Simulation summary

Task: estimate the HSE06 on r2SCAN geometries result for a Zn atom (neighbours O at 1.85, 1.97 and 2.02 Å; nearest metal Zn at 2.97 Å; 4.24 Å from the defect) at an O vacancy holding one H (charge 0; as H on metal; the missing O was bonded to 1 In and 2 Ga; nearest metals Ga at 1.7 Å, In at 2.3 Å, Ga at 2.5 Å, Ga at 3.5 Å and Zn at 3.6 Å) in low-density amorphous structure of InGaZnO4 at 5.53 grams per cubic centimetre (remark: a learned potential made the glass; it may ionize in a larger cell; this form is never the stable one in HSE06).
Answer: net s spin on the atom (in its PAW sphere) 0.027 electrons, net p spin on the atom (in its PAW sphere) 0.032 electrons and net d spin on the atom (in its PAW sphere) 0.011 electrons